Formula; Symmetry; System; Theory; Result
ordered CrS1.5Se0.5; P3m1; ε_biax = -0.5% in the (0001) plane; r²SCAN+rVV10; mean atomic volume 16.9 Å³ per atom
Ag2Mn3Ir; Pm; -; optB88-vdW; "density of states within about 0.2 eV of the Fermi energy 0.692 states/eV per atom; spin polarisation near the Fermi level -10.34 %; highest spin moment of any atom 3.714 Bohr magnetons"
SnMn2YSi; I4mm; -; PET-OMat-S (machine-learned potential); mean atomic volume 18.1 Å³ per atom
NTe; Cmcm; started as P21/c; DFT-LDA; computed energy gap 0.00 eV